First-principles data

Compound, Symmetry, System, Theory, Remark, Result
tetragonal Ga4AuPt3Sr2, "P-4m2, #115", -, DFT-LDA, doubtful: it includes the strain energy of another functional's geometry, formation enthalpy -0.79 eV per atom
tetragonal CdCu2GeSe4, -, uniaxial strain ε = +1.2% along [110], r²SCAN, -, atomic volume 23.2 Å³ per atom
rhombohedral Al3Ga4Sb2As5, "R3m, #160", -, PET-OMAD-S (machine-learned potential), -, formation enthalpy -0.26 eV per atom
cubic GaMnMo4Se8, "F-43m, #216", -, GGA-PBEsol, -, net magnetic moment μ 0.29 μ_B/atom
Hf2Ti3N5, I4/mmm, -, GGA-PBEsol, -, atomic volume 10.2 Å³ per atom
In2Ga4Te5Se, Cm, -, PET-MAD-S 1.6+D3(BJ) (machine-learned potential), -, formation enthalpy -0.47 eV per atom
tetragonal In3Pu, "P4/mmm, #123", -, HSE, not the ground state, theoretical E_gap 0.00 eV
Mn4Fe8NiPt, C2, -, MACE-MPA-0 (machine-learned potential), -, atomic volume 11.7 Å³ per atom
monoclinic GaIn2As3, "C2/m, #12", ε_biax = -1% in the (001) plane, r²SCAN, -, D(E) averaged from about 0.4 eV below to about 0.4 eV above EF 0.298 states/eV per atom; ΔE vs. the undeformed cell 2.385 meV atom⁻¹; mean in-plane stress (negative in compression) -1.543 GPa
monoclinic Sb2SSeTe, "C2/m, #12", ε_biax = -3% in the (100) plane, vdW-DF2, -, ΔE vs. the undeformed cell 14.15 meV atom⁻¹; mean in-plane stress (negative in compression) -2.401 GPa
monoclinic Ni2CoSe4, "C2/m, #12", ε_biax = -0.5% in the (010) plane, GGA-PBEsol, -, theoretical E_gap 0.00 eV
triclinic C10H10Cl2CdN6O2, "P-1, #2", ε_biax = -1.2% in the (001) plane, DFT-LDA, -, theoretical E_gap 2.33 eV